First-principles data

Compound & Space group & System & Functional & Result \\
\hline
Nb2Mo2SSe7 & P3m1 & +0.5% biaxial strain in the (0001) plane & optB88-vdW & density of electronic states g(E) within roughly 0.4 eV on either side of the Fermi level 0.384 states/eV per atom \\
Co9Pd5 & P3m1 & - & GGA-PBEsol & density of electronic states g(E) within roughly 0.4 eV on either side of the Fermi level 1.003 states/eV per atom; spin polarization P close to the Fermi level -60.96 %; largest local spin magnetic moment μ_spin 1.875 Bohr magnetons \\